Formula; Space group; Theory; Result
W2Mo2TeS3Se4; Pm; revTPSS; harmonic average of the effective mass of holes over crystal directions 0.972 m_e
LiAgTa2O6; R32; PBE; "harmonic average of the effective mass of holes over crystal directions 1.995 m_e; G_Hill 78.16 GPa; VRH-averaged elastic modulus E 199.1 GPa; highest Gamma-point phonon wavenumber of the calculated cell 885.8 cm-1; Poisson's ratio (Voigt–Reuss–Hill average) 0.274; longitudinal wave speed c_L in a polycrystal 5.549 km s⁻¹"